## bare Mo(110) surface, surface Mo atom (bonded to 10 Mo, and to N and Si of the adsorbate; 0.2 Å above the adsorbate-free surface's top heavy atom; one of 2 alike) beside reacted SiH2(NHtBu)2 (split into C8H21N2Si (on Mo) and H (on Mo)), adsorbed at an areal density of 0.65/nm²
r²SCAN ΔSCF on r²SCAN+rVV10 geometries results
remark: its lab check passed, but had no case like this; other products may be lower
Mo 3d5/2 binding energy (referenced to the Fermi level, calibrated to one measured line): 227.85 eV
Mo 3d5/2 chemical shift referenced to the substrate's own Mo 3d5/2 line: -0.05 eV
initial-state contribution to the substrate-referenced molybdenum 3d5/2 binding-energy shift: 0.12 eV
final-state term of ΔE_B(Mo 3d5/2) relative to the substrate peak: -0.17 eV